Cs₃Au₂Br (space group P4/mmm); PET-OMAD-S+D3(BJ) (machine-learned potential); cell volume per atom: 34 Å^3/atom